With HSE06 hybrid DFT, we obtain for a Ni_Al center in wurtzite aluminium nitride (charge +1, spin 1, about C3v symmetry, nucleus: N with 1 Ni at 1.93 Å and 3 Al at 1.94 Å, 1.93 Å from the atom with the most spin) (remark: may be spin-contaminated) an isotropic ¹⁴N hfcc of 3.06 MHz, a ¹⁴N anisotropic hyperfine constant b (A∥ = a + 2b) of -7.13 MHz, an e²Qq/h (¹⁴N) of 5.36 MHz, an electric field gradient asymmetry parameter of 0.00, a local spin population from Voronoi analysis of -0.247 electrons and a PAW-sphere s spin population of the atom of -0.002 electrons.